Calculated properties

* (11-20) Pb5S3Se2 surface in R-3m, #166, 6.3-Å-thick slab: PBE (remark: doubtful: it includes the strain energy of another functional's geometry) E_surf 0.53 J/m^2